crystal & space group & case & method & frequency below which heat is carried (50%) [cm-1] & frequency below which heat is carried (90%) [cm-1] \\
\hline
MnFeTi2O6 & P1, no. 1 & evaluated at temperature T = 600 K & r2SCAN+U & 76 & 237 \\
Cs2SrCd2Te4 & C2/m & at 300 K & r2SCAN+rVV10 & 28 & 56 \\
BaMg2Al2N4 & Cm, no. 8 & evaluated at temperature T = 300 K & r2SCAN & 68 & 330 \\
TbBS3 & Pna21 & at 600 K & r2SCAN & 42 & 83 \\
tetragonal SrCuO2 & - & evaluated at temperature T = 600 K & r2SCAN & 104 & 274 \\
Pd3(AsO4)2 & P-1, no. 2 & evaluated at temperature T = 600 K & r2SCAN & 50 & 140 \\
MgRuO4 & P21/c & at 600 K & r2SCAN & 94 & 258 \\
BaYAgTe2Se & Cmcm, no. 63 & evaluated at temperature T = 300 K & r2SCAN+rVV10 & 33 & 90 \\
LaCoTeO6 & P312 & at 600 K & r2SCAN+U & 78 & 285 \\
NbVO4 & P2/c, no. 13 & evaluated at temperature T = 300 K & r2SCAN+U & 88 & 267 \\
MAX-phase Ti2GaN & - & evaluated at temperature T = 600 K & r2SCAN & 104 & 255 \\
BiGaCrO6 & P42nm & at 600 K & r2SCAN & 69 & 198 \\
KBa4Sb3O & I4/mcm & at 300 K & r2SCAN+rVV10 & 31 & 106 \\
ordered Ba0.5Sr0.5Si2 & Pnma, no. 62 & evaluated at temperature T = 300 K & r2SCAN & 34 & 79 \\
CsTmZnTe3 & Cmcm, no. 63 & evaluated at temperature T = 300 K & r2SCAN+rVV10 & 33 & 78 \\
YMnGaO5 & Pbam, no. 55 & evaluated at temperature T = 300 K & r2SCAN+U & 77 & 186 \\
WO2F & C2/c & at 300 K & r2SCAN+U & 101 & 299 \\
CaN & C2/m, no. 12 & evaluated at temperature T = 300 K & r2SCAN & 92 & 228 \\
LaMnSbO6 & P312 & at 600 K & r2SCAN+U & 72 & 233 \\
Sr2MgBiSb & Cmc2_1, no. 36 & evaluated at temperature T = 600 K & r2SCAN+rVV10 & 31 & 79 \\
rock-salt ZrC & Fm-3m & at 600 K & r2SCAN & 177 & 473 \\
Ca2Mg2As2O & I4/mmm, no. 139 & evaluated at temperature T = 300 K & r2SCAN & 93 & 189 \\
CeZnPO & R-3m & at 300 K & r2SCAN & 48 & 113 \\
SnTeSe4 & C2/m & at 300 K & r2SCAN+rVV10 & 36 & 99 \\